Computed values

Formula; Case; Theory; Remark; Isotropic HFCC for lanthanum-139 [MHz]; Anisotropic ¹³⁹La hyperfine coupling constant b (A∥ = a + 2b) [MHz]
hexagonal La2O3; Co_La, charge -2, spin 1, about C1 symmetry, nucleus: La with 7 O at 2.36 to 2.74 Å and 1 Co at 3.08 Å, 3.08 Å from the atom with the most spin; HSE06; "hardly checked against measurements for such a metal; the isotropic part lacks core polarization"; -4.17; -0.56